orthorhombic InGa3As4 (Amm2), +4.5% biaxial strain in the (001) plane, other dimensions held by SevenNet-0 (machine-learned potential) -> lowest q = 0 optical phonon frequency ν_opt (minus sign if imaginary) 59.43 cm-1
Hg4SeSTe2 (P4/mmm) by GGA-PBEsol -> heat of formation -0.03 eV atom⁻¹